Computed values

[SevenNet-l3i5 (machine-learned potential)] PbSi3C2Ge2 [Cmm2] (remark: doubtful: it relaxed to a cell whose proportions differ from the given one's by over 8%): V/N = 17.7 Å³ per atom
[PET-OMat-S (machine-learned potential)] PdPtTe2S2 [P2/m]: V/N = 22.9 Å³ per atom